Simulation summary

We ran r2SCAN+U on Fe3VSb2(PO4)6 [P1] and found that its electron density of states mass is 21 m_e, its effective density of conduction states at 300 K is 2.5e+21 per cm³, its distance to the next conduction band of its spin is 0.04 eV, its distance to the conduction bottom of the other spin is 0.03 eV, its hole mass is 38 m_e and its hole density of states mass is 12 m_e. We ran r2SCAN+rVV10 on the barium silver bromide BaAg2Br4 [I-42d] and found that its electron density of states mass is 0.33 m_e, its effective density of conduction states at 300 K is 4.8e+18 per cm³, its distance to the next conduction band is 1.48 eV, its hole mass is 2.5 m_e, its hole density of states mass is 4.3 m_e and its effective density of valence states at 300 K is 2.3e+20 per cm³.